DFT results

r2SCAN meta-GGA gives a (131)-oriented orthorhombic SrSc$_2$O$_4$ surface [Cmcm] a surface energy per unit area of 1.11 J m⁻².
r2SCAN meta-GGA predicts that the (211) surface of B2 TiZn [Pm-3m] has a surface energy per unit area of 2.13 J m⁻².